r²SCAN gives Co (cobalt) in Fm-3m (no spin) a calculated density of 9.88 g/cm³, an E_coh of 4.20 eV/atom and a density of states at the Fermi energy of 1.852 per eV per atom. Experimentally, Co (fcc, Fm-3m) has a density of 8.8 g/cm³ (298 K) and a cohesive energy of 440 kJ/mol, or 4.56 eV per atom (heat of atomization at 298 K).

r²SCAN gives ScAl3 in R-3m a calculated density of 3.05 g/cm³, a decomposition energy (negative if stable) of 26 meV atom⁻¹, an E_coh of 4.16 eV/atom and a density of states at the Fermi energy of 0.29 per eV per atom. In experiments on ScAl3 (Pm-3m), the density is 3.032 g/cm³ (X-ray density).

r²SCAN+U predicts that Ni6GeO8 in Fm-3m has a calculated density of 6.31 g/cm³ and a decomposition energy (negative if stable) of 10 meV atom⁻¹.

r²SCAN gives SrMg6Si2 in C2/m a calculated density of 2.25 g/cm³, a decomposition energy (negative if stable) of 102 meV atom⁻¹, an E_coh of 2.50 eV/atom and a density of states at the Fermi energy of 0.25 per eV per atom.